Calculated properties

compound, symmetry, case, functional, result
BaNbO₈P₂, C2/m, "Oᵢ⁰, 36-atom cell", r²SCAN, average DOS within approximately ±0.4 eV of the Fermi level 0.175 states/eV per atom
Hf₄Se₁₀Ta, P3̄m1, "As_Se (site 1 of 5), 1 in 40", r2SCAN+D3(BJ), average DOS within approximately ±0.4 eV of the Fermi level 0.216 states/eV per atom
HfSnSe2Te2, P3m1, "I substituting for Te (next to 3 Sn), 1 in 8", r2SCAN+D3(BJ), average DOS within approximately ±0.4 eV of the Fermi level 0.213 states/eV per atom
Co₄ScZn, F4̄3m, "Mg_Zn, 1 in 4", r²SCAN, average DOS within approximately ±0.4 eV of the Fermi level 0.853 states/eV per atom; near-EF spin polarization -53.62 %; net magnetic moment of the simulation cell (spin only) 23.34 Bohr magnetons; maximum local spin moment 1.758 Bohr magnetons